Computed values

crystal & space group & case & theory & mean atomic volume [Å³/atom] \\
\hline
SnGaScMgN4 & Pm, #6 & (100) biaxial strain, ε = +2.4% & DFT (PBEsol) & 13.6 \\